Computed values

* amorphous Si57B43 oxynitride with 54% N: DFT-r2SCAN (remark: a learned potential made the glass) static dielectric constant 5.79
* amorphous Si<sub>0.693</sub>C<sub>0.307</sub>:H (12 at.% H, mass density 2.394 g cm⁻³): r2SCAN with HSE06's shift (remark: a learned potential made the glass; this method failed a lab check: refractive index) refractive index at 633 nm 3.444
* amorphous SiB<sub>2.6</sub>N<sub>1.4</sub> (mass density 2.485 g cm⁻³): r2SCAN+rVV10 (remark: a learned potential made the glass) Young's modulus 217 GPa, mean coordination 3.95, mean bond length 1.755 Å, formation energy -0.354 eV/atom, pressure 0.56 GPa
* amorphous zinc gallium tungsten tin oxide (Zn<sub>0.54</sub>Ga<sub>0.21</sub>W<sub>0.2</sub>Sn<sub>0.05</sub>O<sub>1.555</sub>): r2SCAN with HSE06's shift (remark: a learned potential made the glass) theoretical Tauc gap 3.67 eV, refractive index at 633 nm 1.946